We ran ωB97M-V/SMD//B3LYP-D4 with 12 explicit outer waters on the aqueous equilibrium [La(OH)3(H2O)5] ⇌ [La(OH)4(H2O)2]⁻ + 2 H2O + H⁺ (remark: this method missed its lab check; the method's mean absolute error on like measurements is 1.6 log units) and found that its −log₁₀ K_a (T = 25 °C) is 14.7 and its standard Gibbs free energy change for the reaction at 25 °C is 84.1 kJ/mol.
When the dissociation of aqueous [ZrF(OH)3(H2O)2] into H⁺ and [ZrF(OH)4(H2O)]⁻ is calculated with ωB97M-V/SMD//B3LYP-D4 with 12 explicit outer waters (remark: this method missed its lab check; the method's mean absolute error on like measurements is 1.6 log units), the −log₁₀ K_a (T = 25 °C) is 4.5 and the standard Gibbs free energy change for the reaction at 25 °C is 25.7 kJ/mol.